Simulation summary

- ordered Zr0.25Ti0.75O2 (P2/m, monoclinic): MACE-MPA-0 (machine-learned potential) formation energy -3.23 eV per atom
- HgCd3S3Se (P3m1): DFT-PBE formation energy -0.52 eV per atom
- antiperovskite Cr3GaN: WC formation energy -0.33 eV per atom
- WAsI (P-6m2, hexagonal): DFT (LDA) (remark: doubtful: it includes the strain energy of another functional's geometry) formation energy 0.23 eV per atom
- ordered LaAl1.5In0.5 (Pmm2, orthorhombic): DFT-PBE formation energy -0.46 eV per atom
- AgIn3 (I4/mmm): DFT-PBEsol formation energy 0.05 eV per atom
- InAlPAs (R3m): AM05 (remark: doubtful: it includes the strain energy of another functional's geometry) formation energy -0.31 eV per atom
- Sr2Mn2O5 (P4/mmm, tetragonal), initialized in the P4/mmm phase: DFT (LDA) (remark: not the ground state; doubtful: it includes the strain energy of another functional's geometry) formation energy -2.72 eV per atom
- Al2NP (Cm, monoclinic): DFT-r2SCAN (remark: doubtful: it includes the strain energy of another functional's geometry) formation energy -0.86 eV per atom
- LiBiPb2O6 (R3, rhombohedral): MACE-MPA-0 (machine-learned potential) formation energy -1.24 eV per atom
- ZrGe2SiS8 (C2/m, monoclinic): DFT (LDA) formation energy -0.59 eV per atom
- InVO2Se2 (P-6m2, hexagonal): PBE+D3(BJ) formation energy -0.88 eV per atom
- gadolinium aluminate (C2/m, monoclinic): DFT-PBE formation energy -3.06 eV per atom [experiment: GdAlO3 (perovskite, Pnma): formation enthalpy = -1785 kJ/mol, or -3.7001 eV/atom (298 K)]
- PtTeSe (P3m1, trigonal): MACE-MPA-0 (machine-learned potential) (remark: doubtful: it includes the strain energy of another functional's geometry) formation energy -0.39 eV per atom
- MoVP2 (Imm2, orthorhombic): DFT-PBEsol formation energy -0.83 eV per atom
- MgGeTi2O6 (R3, rhombohedral): DFT-PBE formation energy -2.56 eV per atom
- AuInTe2 (P-6m2): PBE+D3(BJ) formation energy 0.11 eV per atom
- Gd2Rh3Ga9 (Cmcm, orthorhombic): PBE+U formation energy -0.69 eV per atom
- AuCu2AsSe4 (P-42m, tetragonal): PET-MAD-S 1.6 (machine-learned potential) formation energy -0.08 eV per atom
- TiPtSe4 (P2/m, monoclinic): MACE-MPA-0 (machine-learned potential) (remark: doubtful: it includes the strain energy of another functional's geometry) formation energy -0.66 eV per atom
- TiNbAl6 (Cmmm, orthorhombic): DFT-PBEsol formation energy -0.42 eV per atom
- ZrTi2O6 (C222, orthorhombic): DFT-PBE (remark: doubtful: it includes the strain energy of another functional's geometry) formation energy -3.06 eV per atom
- HfZrTi2O8 (P2): DFT (LDA) (remark: doubtful: it includes the strain energy of another functional's geometry) formation energy -3.62 eV per atom
- ordered MoSi1.5Ge0.5 (Amm2, orthorhombic): PET-OMAD-S (machine-learned potential) formation energy -0.49 eV per atom